DFT results

Compound & Symmetry & Case & Method & Remark & Ionization potential [eV] \\
\hline
Bi$_{3}$SbS$_{2}$Te$_{4}$ & Pm & 2D slab, layer count 1 & TASK & doubtful & 5.2 \\